Calculated properties

Crystal	Case	Method	Remark	Total electron-impact ionization cross section at 70 eV [Å²]	Total electron-impact ionization cross section at 100 eV [Å²]	Total electron-impact ionization cross section at 200 eV [Å²]	Total electron-impact ionization cross section at 500 eV [Å²]	Total electron-impact ionization cross section at 1000 eV [Å²]
gaseous AlMe2(OSiH3)	name: dimethyl(siloxo)aluminium	binary-encounter-Bethe (BEB) theory on Hartree-Fock orbitals with an ωB97M-V threshold	not checked against measurements	13.9	13.5	10.5	6.09	3.67
gaseous LaH3	name: lanthanum trihydride	binary-encounter-Bethe (BEB) theory on Hartree-Fock orbitals with an ωB97M-V threshold	not checked against measurements; Hartree-Fock's electronic state may differ from DFT's	8.07	7.35	5.35	2.95	1.74